1. Bi2Te3-type In2Te3 (space group R-3m), holes: r2SCAN + spin-orbit coupling (remark: The undoped crystal's own electrons and holes change the coefficient by 10 μV/K or more up to 10²¹ per cm³ at 300 K, up to 10²¹ at 600 K and up to 10²¹ at 900 K, and the second set's often at heavier doping and lower temperature too. Those values hang on the overlap, and on giving electrons and holes the same relaxation time. r2SCAN can close a real gap. HSE06 gives these bands no gap) Seebeck coefficient S at T = 900 K and doping concentration 1e+18 cm⁻³ 2 uV/K, Seebeck coefficient S at T = 900 K and doping concentration 1e+19 cm⁻³ 2 uV/K, Seebeck coefficient S at T = 900 K and doping concentration 1e+20 cm⁻³ 3 uV/K, Seebeck coefficient S at T = 900 K and doping concentration 1e+21 cm⁻³ 7 uV/K